Computed values

## AlCu₂GaO₄ (No. 164)
MACE-MPA-0 (machine-learned potential) results
cell volume per atom: 11 Å³/atom